Calculated properties

Within r2SCAN meta-GGA, SrAsO3 [P1] is found to have a frequency of the highest polar LO mode of 899 1/cm.
BaP₃ [P2₁/c, No. 14] was studied in r2SCAN and r2SCAN+rVV10, where its frequency of the highest polar LO mode equals 441 1/cm.